First-principles data

r2SCAN predicts that YPd4Zn3 in R-3m has a ħω_p of 5.67 eV, an rms electron group velocity at E_F of 6.93 ×10⁵ m/s, a product of resistivity and mean free path of 11.1 ×10⁻¹⁶ Ω m², a smallest intraband plasma frequency of 4.34 eV, a highest plasma frequency ω_p in any direction of 6.24 eV and a resistivity–mean free path product along the best axis of 9.37 ×10⁻¹⁶ Ω m².
r2SCAN gives SrAg2In2 in I4/mmm a ρλ along the worst axis of 18.2 ×10⁻¹⁶ Ω m².
r2SCAN gives tetragonal TaAu4 in I4/mmm, no. 139 a shear modulus of 35.5 GPa, a Young's modulus of 99.4 GPa, a negative ratio of transverse to axial strain of 0.40, a ρ of 18.4 g/cc, an inverse volume compressibility of 169 GPa and a universal anisotropy index A^U of 0.51.
r2SCAN predicts that tetragonal Sr2AgAu3Ga4 in P-4m2, no. 115 has a V/N of 21 Å³ per atom.
r2SCAN predicts that Hf2P in Pnnm has a Hf 5d projected DOS at the Fermi level (states/eV per Hf atom) of 0.68 and a P 3p projected DOS at the Fermi level (states/eV per P atom) of 0.067.
r2SCAN+rVV10 predicts that trigonal PbInPuBr6 in P-31c, no. 163 has a calculated electronic band gap of 1.1 eV.
r2SCAN+rVV10 predicts that monoclinic C10H6O6 in C2/c, no. 15 has a m_e* at 13° from [10−1] of 3.5 m0, an electron m* at 22° relative to the a–b plane normal of 7.4 m0 and an electron effective mass along the b axis of 8.1 m0.
r2SCAN+rVV10 gives monoclinic C16H12N2O5Zn in P2_1, no. 4 a minimum hydrogen–oxygen bond distance d_min of 0.99 angstrom, a minimum hydrogen–carbon bond distance d_min of 1.08 angstrom, a minimum carbon–oxygen bond distance d_min of 1.26 angstrom, a minimum nitrogen–carbon bond distance d_min of 1.32 angstrom, a closest C–C contact distance of 1.33 angstrom and a minimum zinc–oxygen bond distance d_min of 2.05 angstrom.
r2SCAN gives cubic Co3FeS4 in P-43m, no. 215 a calculated electronic band gap of 0.0 eV.
r2SCAN gives monoclinic Ta2SeS2 in P2_1/m, no. 11 an ε_2 at 0.5 eV excluding the intraband (Drude) term of 35, an ε_2 at 0.75 eV excluding the intraband (Drude) term of 18, an ε_2 at 1 eV excluding the intraband (Drude) term of 13, an ε_2 at 1.25 eV excluding the intraband (Drude) term of 11, an ε_2 at 1.5 eV excluding the intraband (Drude) term of 8.4 and an ε_2 at 2 eV excluding the intraband (Drude) term of 5.7.
HSE06 predicts that tetragonal ordered Ca4Sb2.5As0.5 in I-4, no. 82 has a calculated electronic band gap of 0.0 eV.
r2SCAN gives tetragonal SmFeSi in P4/nmm, no. 129 an ε_2 at 3 eV excluding the intraband (Drude) term of 10 and an ε_2 at 5 eV excluding the intraband (Drude) term of 9.2.
r2SCAN gives orthorhombic CsTcF5 in Pmc2_1, no. 26 a magnetic moment per atom of 0.0 μB per atom.
r2SCAN predicts that orthorhombic MnUSe3 in Cmcm, no. 63 has a magnitude of the Mn spin magnetic moment with spin-orbit coupling of 4.29 μ_B and a magnitude of the U spin magnetic moment with spin-orbit coupling of 1.88 μ_B.
r2SCAN gives hexagonal Ti6SiAs2 in P-62m, no. 189 a reflectance at a wavelength of 450 nm of 43 %, a reflectance at a wavelength of 550 nm of 48 %, a reflectance at a wavelength of 633 nm of 64 % and a reflectance at a wavelength of 650 nm of 63 %.
r2SCAN+rVV10 gives cubic BaRhAs in P2_13, no. 198 a V/N of 25 Å³ per atom.